Computed values

zirconium silicate (ZrSiO<sub>4</sub>) (Fmmm, #69); DFT-PBEsol (remark: doubtful: it includes the strain energy of another functional's geometry); enthalpy of formation -2.94 eV per atom; vs experimental value: ZrSiO4 (phase not stated): formation enthalpy -2033.4 kJ/mol (298 K)